{"formula": "AgPbAsO4", "sg": "P-1, No. 2", "xc": "DFT (PBEsol)", "average volume per atom [A^3/atom]": 15.3}
{"formula": "Al3AsSb2", "sg": "P3m1, No. 156", "case": "0.5 GPa", "xc": "HSE06 hybrid DFT", "average volume per atom [A^3/atom]": 26.9}
{"formula": "SrNiSnN", "sg": "P4/nmm, No. 129", "xc": "OFR2", "remark": "doubtful", "electronic density of states near the Fermi level (within about 0.2 eV) [states/eV per atom]": 0.270}
{"formula": "MgZn3S2Te2", "sg": "C2, No. 5", "case": "uniaxially strained by -1.6% along [100]", "xc": "HSE06 hybrid DFT", "maximum first-shell bond length around tellurium [Å]": 2.760, "mean lateral strain ε_lat [%]": 0.539}